Calculated properties

| Compound | Space group | System | Functional | Remark | Result |
|---|---|---|---|---|---|
| cubic Cl6 Cs2 Li1 Sc1 | Fm-3m, #225 | - | r²SCAN | - | calculated energy gap 4.27 eV |
| tetragonal Cu1 O2 Sb2 Y2 Zn1 | P-4m2, #115 | - | PBEsol+U | - | average DOS within approximately ±0.2 eV of the Fermi level 0.148 states/eV per atom |
| La2SH4 | R-3m | - | LDA | - | Debye temperature from elastic wave velocities 407.8 K |
| trigonal Al4 As3 Ga2 N3 | P3m1, #156 | - | PET-MAD-S 1.6 (machine-learned potential) | - | lowest q = 0 optical phonon frequency ν_opt (minus sign if imaginary) 47.77 cm^-1 |
| MgCdSSe | P3m1 | at 3 GPa | AM05 | - | CBM effective mass 0.17 m0 |
| orthorhombic Al4 As1 P2 Sb1 | Amm2, #38 | +1.5% biaxial strain in the (001) plane | N12 | - | calculated energy gap 0.62 eV |
| tetragonal Be1 C1 N2 | I-42d, #122 | at 12 GPa | PBEsol | - | calculated Eg (direct) 4.191 eV |
| tetragonal Hf3 Mo1 Ru2 | P4/mmm, #123 | - | WC | - | ΔEf -0.53 eV/atom |
| CaRu2S5O | Cm | - | LDA | - | average DOS within approximately ±0.4 eV of the Fermi level 0.453 states/eV per atom |
| GaAu2Cu9 | P-3m1 | - | MACE-MPA-0 (machine-learned potential) | - | atomic volume 13.3 A^3/atom |
| monoclinic Al1 In2 O6 Sc1 | C2/m, #12 | - | PBEsol | - | bulk modulus B 180 GPa |
| hexagonal O3 Pd1 Sr1 | P6322, #182 | - | PBEsol | - | ΔEf -1.58 eV/atom |
| trigonal Al1 In5 P4 Sb2 | P3m1, #156 | - | SevenNet-l3i5 (machine-learned potential) | without LO-TO splitting | maximum zone-center phonon frequency (no LO-TO splitting) 408 cm^-1 |
| orthorhombic Ni5 Sn1 | Cmmm, #65 | - | HISS | - | average DOS within approximately ±0.4 eV of the Fermi level 0.635 states/eV per atom |
| monoclinic Nb2 Pd1 S4 Se2 | C2/m, #12 | -1% uniaxial strain along [010] | OFR2 | - | average DOS within approximately ±0.2 eV of the Fermi level 0.166 states/eV per atom |
| rhombohedral Al4 Ga1 N5 | R-3m, #166 | - | r²SCAN | - | lowest q = 0 optical phonon frequency ν_opt (minus sign if imaginary) 138.6 cm^-1; lattice thermal conductivity perpendicular to the c axis at room temperature 26.54 W/(m·K) |
| monoclinic C3 Ca1 Cd2 N6 | C2/m, #12 | - | LDA | - | isotropic aggregate VP 5.563 km s⁻¹; aggregate shear-wave velocity VS 2.227 km s⁻¹; Debye temperature from elastic wave velocities 321.0 K |
| cubic Ag2 In1 Zr1 | F-43m, #216 | - | LDA | - | ΔEf -0.15 eV/atom |
| rhombohedral Hf1 Se2 | R-3m, #166 | - | rev-vdW-DF2 | - | atomic volume 25.6 A^3/atom |
| tetragonal C1 N2 Ta1 Zr2 | I4mm, #107 | - | r2SCAN+SOC | - | atomic volume 11.8 A^3/atom |
| CsRbNa2S2 | P4mm | - | r²SCAN | - | unit-cell edge length a 4.757 Å; unit cell dimension c 7.724 Å; ρ_calc 3.120 g/cm3; average nearest-neighbour interatomic distance 3.048 Å |
| monoclinic S4 Se1 Zr1 | P2/m, #10 | - | rVV10 | - | CBM effective mass 0.22 m0 |
| AuCuInGaTe4 | I-4 | - | vdW-DF-cx | - | ΔEf -0.10 eV/atom |
| orthorhombic Cl1 Cs2 Cu1 | Cmcm, #63 | on the lattice of Cs2AgCl | r²SCAN | - | calculated energy gap 0.00 eV |